Simulation summary

Calculations on Al on Ga's site next to O on N's site in wurtzite GaN (P63mc) (charge +1, atom: Al with 3 N at 1.87 to 1.88 Å and 1 O at 1.90 Å, part of the defect) with PBEsol ΔSCF on r2SCAN geometries (remark: such values missed their lab check, which had only other elements) yield a core-level Al 2p binding-energy shift (relative to Al on Ga's site at charge 0) of 0.88 eV.
With r2SCAN+rVV10//rev-vdW-DF2, we obtain for O adatom on the Rh(111) surface with an initial CH₂CHCH₂ areal density of 2.0 nm⁻² (1.01 nm² cell) (remark: the same calculation in rev-vdW-DF2 missed its lab check on clean surfaces; the slab's lower magnetic state isn't used) a formation energy (against H2O(g) and H2(g)) of 0.11 eV and a change in adsorption energy from the clean surface (positive if weaker) of -0.05 eV.
With HSE06, we obtain for a cadmium-on-indium substitution (Cd_{In}) in monoclinic InAl₇N₈ (Cm) (an ordered alloy) a distance from the Cd atom to its nearest neighbour, N (charge +1) of 2.07 Å, a displacement of the Cd atom from the lattice site (charge +1) of 0.08 Å, a distance from the Cd atom to its nearest neighbour, N (charge 0) of 2.11 Å, a displacement of the Cd atom from the lattice site (charge 0) of 0.05 Å, a distance from the Cd atom to its nearest neighbour, N (charge -1) of 2.14 Å and a displacement of the Cd atom from the lattice site (charge -1) of 0.03 Å.
With r2SCAN+rVV10, we obtain for the reaction N-H* + AlMe3 → N-AlMe2* + CH4 (first ligand exchange) on low-cristobalite SiO₂(101) carrying 4.9 NH₂ per 100 Å² (1.63 nm² cell) (remark: the surface is metastable, as it has a lower form) a zero-point correction to the activation barrier (from the adsorbed state) of -0.08 eV, a zero-point correction to the transition-state energy (relative to the separated reactants) of -0.07 eV, a zero-point correction to the adsorption energy before reaction of 0.00 eV and a zero-point correction to the reaction energy (from the separated reactants to the separated products) of -0.01 eV.